First-principles data

tetragonal calcium scandium iridium oxide Ca4Sc3Ir2O4 (I4/mmm, No. 139) was studied in r²SCAN, where its E_f equals -2.3 eV atom⁻¹.
trigonal thorium hafnium sulfide ThHf2S6 (P-31m, No. 162) was studied in G0W0@r²SCAN (with r²SCAN's spin-orbit coupling added), where its theoretical direct QP gap (G₀W₀+SOC) equals 3.34 eV and its theoretical energy difference between the lowest direct and fundamental quasiparticle gaps (G₀W₀ including spin–orbit coupling) equals 0.37 eV.
Within r²SCAN, the rhombohedral lutetium yttrium oxide LuY3O6(21-31) surface (R-3, No. 148) is found to have a ΔE_ads of undissociated H2 at the r²SCAN level of -0.21 eV.
the monoclinic tin chloride SnCl4(101) surface (P2_1/c, No. 14) was studied in r²SCAN+rVV10, where its surface formation energy equals 0.1 J/m².
monoclinic MnC4O5N (C2/c, No. 15) was studied in r²SCAN+rVV10, where its bulk modulus equals 11 GPa.
Within the study of doping limits (r²SCAN+rVV10, against HSE06's band edges), needle-like SrHfSe3 (Pnma) is found to have a p-type doping limit above the VBM of -0.82 eV and an n-type pinning energy below the CBM of -0.77 eV.
hexagonal molybdenum oxide MoO3 (P6_3/m, No. 176) was studied in G0W0@r²SCAN (with r²SCAN's spin-orbit coupling added), where its theoretical direct QP gap (G₀W₀+SOC) equals 5.15 eV and its theoretical energy difference between the lowest direct and fundamental quasiparticle gaps (G₀W₀ including spin–orbit coupling) equals 0.11 eV.
triclinic lithium molybdenum oxide Li4MoO5 (P-1, No. 2) (ion: O, by: vacancy, directions: 1) was studied in r²SCAN+U (on a learned potential's structures, which DFT didn't relax again where its forces were small, with any size correction from that potential's own relaxations), where its activation energy for oxygen migration by the vacancy mechanism along the most favourable path equals 2.00 eV.